We ran r²SCAN on ScCu (space group Pnma, No. 62) and found that its modulus of elasticity in shear is 30 GPa and its Young's modulus is 82 GPa.
When a (101)-oriented surface of ScCoSn (space group Pnma, No. 62) is calculated with r²SCAN (remark: on (101), next to Co and Sc), the dissociative chemisorption energy of NH3 with fragments on neighbouring sites at the r²SCAN level is -1.48 eV.
When a (102)-oriented surface of Zn2TeS (space group I-42d, No. 122) is calculated with r²SCAN (remark: on (102), next to S and Zn), the r2SCAN activation energy for H2 dissociation from the gas phase is 1.204 eV, the energy barrier for H2 dissociation from the molecularly adsorbed state (r²SCAN) is 1.26 eV, the r2SCAN transition-state energy for H2 dissociation is 1.20 eV and the dissociative chemisorption energy of H2 with fragments on neighbouring sites at the r²SCAN level is 1.06 eV.
When Bi4Si5O14(AsO4) (space group Pm) is calculated with HSE, the calculated Eg^dir is 3.18 eV, the ρ is 5.55 g/cc and the energy above the convex hull of competing phases is 73 meV/atom.
We ran r²SCAN on a (111)-oriented surface of FeCoAl2 (space group P4/mmm, No. 123) and found that its DFT-r2SCAN adsorption energy of atomic fluorine is -1.095 eV.
We ran r²SCAN on interstitial C in Mg2InSbN4 (space group Pmn21) and found that its volume occupied by a single inserted C atom is 15.5 Å³ and its C-induced change in net cell magnetic moment (one atom added) is 0.00 μB.
We ran HSE on Cu2SnSeS2 (space group Cmc21, No. 36) and found that its calculated Eg^dir is 0.81 eV, its calculated band-gap energy (incl. SOC) is 0.81 eV, its ρ is 5.02 g/cc and its energy above the convex hull of competing phases is 7 meV/atom.
We ran r2SCAN+rVV10 on Tl2PbBe2F8 (space group R-3m, No. 166) and found that its interband spacing to the next-higher band at the electron band edge is 1.06 eV, its minimum energy spacing between the highest and second-highest valence bands near the band edge is 0.17 eV, its smallest principal effective mass of holes is 4.12 mₑ, its largest principal effective mass of holes is 5.38 mₑ, its magnitude of the exchange splitting of the valence band edge is 0.00 eV and its vertical energy spacing from the valence band edge to the next band below is 0.47 eV.